Calculated properties

Formula; System; Method; Remark; Result
Si(100)-(2×1), with one F on each dimer atom; "etch step F(g) → F (on its neighbour Si), with the surface's Si-Si parted (the first reaction of F• near the C-Si back bond of (*Si)2CF2; once the site has reacted with 1 F2; C in place of the reacting Si atom), 1.18 nm² cell"; r2SCAN+rVV10; "its electronic state is in doubt; the etchant has already bound at the start; the saddle may be that of another motion"; "interatomic Si-F distance in the activated complex (bond made by the reaction) 2.00 angstrom; lower-bound estimate of the imaginary harmonic frequency at the transition state 291 cm⁻¹"
β-Si3N4(0001) with 6.0 F and 6.0 NH per nm²; "etch step (*N)2SiF2 + HF(g) + NH3(g) → (*N)SiF3 + *NH + NH3(g) (HF breaking the Si-N back bond, with NH3 as the proton's relay; once the site has reacted with 1 HF; the site also has a dative bond to *NH2), 1.50 nm² cell"; r2SCAN+rVV10; -; "Si-F distance at the transition state (a bond that the reaction forms) 2.75 Å; N···H distance in the TS, shorter of the two bonds that form 1.25 angstrom; N···H distance in the TS, longer of the two bonds that form 1.60 angstrom; fluorine–hydrogen separation in the transition state for the bond that breaks 1.14 angstrom; nitrogen–hydrogen separation in the transition state for the bond that breaks 1.02 angstrom; silicon–nitrogen separation in the transition state for the bond that breaks 1.96 angstrom"
α-cristobalite SiO2(101) with 4.9 F per nm²; "etch step (*O)2SiF2 + F(g) → (*O)SiF3 + *O• (F• breaking the Si-O back bond, from the Si side; once the site has reacted with 1 HF), 1.63 nm² cell"; r2SCAN+rVV10; -; "interatomic Si-F distance in the activated complex (bond made by the reaction) 2.19 angstrom; interatomic Si-O distance in the activated complex (bond cleaved by the reaction) 1.64 angstrom; lower-bound estimate of the imaginary harmonic frequency at the transition state 136 cm⁻¹"